We ran r²SCAN on Ag3Ga3Sn in P63/mmc and found that its plasma frequency is 6.09 eV, its rms Fermi velocity is 8.80 ×10⁵ m/s, its resistivity times mean free path is 12.7 ×10⁻¹⁶ Ω m², its lowest plasma frequency is 5.66 eV, its highest plasma frequency is 6.87 eV and its resistivity times mean free path along best axis is 9.94 ×10⁻¹⁶ Ω m².

We ran r2SCAN+U on MnIO2 in R-3m and found that its quadrupole coupling size (I) is 2067 MHz, its highest NQR line (I) is 620 MHz, its field gradient Vzz (O) is 5.81 ×10²¹ V/m², its field gradient's asymmetry (O) is 0.00, its quadrupole coupling size (O) is 3.60 MHz and its highest NQR line (O) is 1.08 MHz.